Computed values

Formula  Space group  Case  Method  Remark  Result
Ru(0001) (clean surface)  -  O atom (bonded to N) of intact adsorbed NO, coverage 0.99 × 10¹⁴ cm⁻²  PBEsol ΔSCF on r2SCAN+rVV10 geometries  -  Fermi-referenced O 1s XPS binding energy calibrated to a single measured peak 530.38 eV
the gas-phase dissociative electron attachment e⁻ + GeH3F → GeH3⁻ + F  -  -  PBE0-D3(BJ)//ωB97X-D3(BJ)  not checked against measurements  thermodynamic energy threshold E_thr at 0 K 3.62 eV
MoF6 adsorbed on Mo(110) with a precoverage of 3.6 CH3 nm⁻²  -  1.12 nm² surface supercell  optB88-vdW//rev-vdW-DF2  the same calculation in rev-vdW-DF2 missed its lab check on clean surfaces; it may split as it lands  adsorption energy, with more negative values meaning stronger binding -3.05 eV; change in adsorption energy relative to the clean surface (positive = weaker binding) -0.24 eV
an extra Rh atom in fluorosilicate glass (SiOF) with 7% F  -  mean over cells' lowest sites  PBEsol on r2SCAN geometries  not checked against measurements; the glass is a bond-switching model  (+/2+) double donor level above the valence band 0.95 eV; (0/+) donor level above the valence band 2.74 eV; (−/0) acceptor level above the valence band 3.90 eV
diamond cubic Si  Fd-3m  vacancy of Si, net spin 0 μB at charge +2 and 1 μB at charge +1  HISS  may be wrong, to judge by measurements; such values missed their lab check  emission linewidth at 0 K for electron capture by the +2 charge state 0.11 eV
amorphous Si3N4 (NH2: 4.3 nm⁻², NH: 4.3 nm⁻²)  -  surface N atom (bonded to 2 H and Si, and to Ti of the adsorbate; donating 2 H bonds to N; 0.8 Å below the adsorbate-free surface's top heavy atom) beside intact adsorbed Ti(NMe2)4, coverage 0.86 × 10¹⁴ cm⁻²  HSE06 ΔSCF on r2SCAN+rVV10 geometries  its lab check passed, but had no case like this; one small patch, and a learned potential made the glass; the surface is metastable, as it has a lower form; partly dissociated, with a bond stretched by over 18%; a bond of the surface opens  N 1s BE (vs. E_vac of the adsorbate-free surface, one-point calibration to experiment) 402.53 eV; N 1s core-level shift with respect to the substrate line 1.45 eV
polar orthorhombic ZrO2  -  Ni(i) center  r2SCAN with HSE06 band edges  a lower state may be missing  ZPL position for electron capture by a center of charge +2 2.98 eV; E_rel (e⁻ capture at q = +2) 1.65 eV; mean phonon energy of the q → q − 1 electron-capture transition with q = +2 44 meV; S (Huang–Rhys, lower bound) for e⁻ capture at q = +2 37.3; classical electron capture barrier ΔE_b (initial charge +2) 0.27 eV; emission linewidth at room temperature for electron capture by the +2 charge state 0.76 eV
a (001) superlattice of rutile TiO2 and HfO2  -  3 and 3 cation planes in turn, stress-free, space group Pm  r2SCAN+rVV10  not checked against measurements; functionals give different space groups  O contribution to the valence band maximum 0.98; CBM Ti fraction 0.88; CBM Hf fraction 0.06; CBM O fraction 0.06
bare CoSi2(111), ending in a Si-Co-Si trilayer  -  In atom (bonded to 3 Cl, and to Co and Si of the surface) of intact adsorbed InCl3, coverage 0.91 per nm²  r2SCAN ΔSCF on r2SCAN+rVV10 geometries  its lab check passed, but had no case like this; its calibration, in a metal, may not carry over; at best metastable, as a reacted form is lower  Fermi-referenced In 3d5/2 XPS binding energy calibrated to a single measured peak 444.70 eV
adsorbate-free amorphous InGaZnO4  -  etch step HCl(g) → Cl (on 2 Zn) + H (on 1 O) (HCl splitting its H-Cl bond, starting over In and O), surface unit cell of 1.16 nm²  r2SCAN+rVV10  one patch of a glass that a learned potential made  ΔE_ZPE for the reaction, from isolated reactants to product 0.17 eV
isolated system of one neutral germanium atom and one neutral rubidium atom  -  lowest-energy state found, with respect to the isolated atoms  scalar-relativistic PBE0  not checked against measurements  V(r = 1.3 Å) 45.13 eV; V(r = 1.4 Å) 30.90 eV; V(r = 1.5 Å) 21.26 eV; V(r = 1.6 Å) 14.71 eV; V(r = 1.8 Å) 7.110 eV; V(r = 2 Å) 3.387 eV
monolayer SnS2 supported by a polar CuInP2Se6 monolayer  -  √3×√3 overlayer rotated by 30° on a 1×1 polar layer strained to match it, the polar layer's out-of-plane polarization pointing into SnS2, which sits on the side holding the Cu  rev-vdW-DF2 with spin-orbit coupling  not checked against measurements  valence band maximum relative to the vacuum above (at Γ in the supercell's folded zone) -5.691 eV; fraction of the VBM state localized on layer 1 from the bottom 99 %; fraction of the VBM state localized on layer 2 from the bottom 1 %; conduction band minimum relative to the vacuum above (at M in the supercell's folded zone) -5.405 eV; layer-resolved CBM weight (layer 1, numbered bottom to top) 9 %; layer-resolved CBM weight (layer 2, numbered bottom to top) 91 %